Calculated properties

We ran rMS-RPBEl on a sheet of VSiTe (P4/nmm) (2-layer) and found that its work function φ is 4.4 eV.
When a (11-20)-oriented surface of Nb2WCN2 (P-6m2) (film thickness 8.8 Å) is calculated with r²SCAN+SOC, the work function φ is 4.3 eV.
When a (0 0 1)-oriented surface of Pt5PdCu6 (P2/m) (film thickness 19.5 Å) is calculated with HSE12s, the work function φ is 5.2 eV.
When a (0 0 1)-oriented surface of Ti3CuGa3 (C2/m) (film thickness 13.4 Å) is calculated with DFT-r2SCAN, the work function φ is 4.3 eV.
We ran DFT-HSE06 on a (1 1 0)-oriented surface of Zr5Mo (P4/mmm) (film thickness 7.0 Å) and found that its work function φ is 4.1 eV.
We ran r²SCAN+D3(BJ) on the (001) surface of NbWMo2C2 (P21) (18.2 Å film) and found that its work function φ is 3.9 eV.
When a (0 0 1)-oriented surface of Ta3Al2C (P4132) (film thickness 7.0 Å) is calculated with DFT-r2SCAN, the work function φ is 4.0 eV.
We ran HSE12 on a (1 1 0)-oriented surface of MgRuNiAl (F-43m) (film thickness 4.2 Å) (remark: doubtful) and found that its work function φ is 3.9 eV.
When the (010) surface of TaW3 (Immm) (4.5 Å film) is calculated with rMS-RPBEl, the work function φ is 4.5 eV.
When a (0 0 1)-oriented surface of Y5AuTe4 (I4/m) (film thickness 9.1 Å) is calculated with HSEsol, the work function φ is 3.3 eV.
When a (11-20)-oriented surface of ordered Hf0.5Zr0.5B2 (P6/mmm) (film thickness 7.9 Å) is calculated with r²SCAN+SOC, the work function φ is 4.2 eV.
We ran DFT-r2SCAN on a (1 1 0)-oriented surface of BaSr2Pd2 (Cmc21) (film thickness 13.2 Å) and found that its work function φ is 2.5 eV.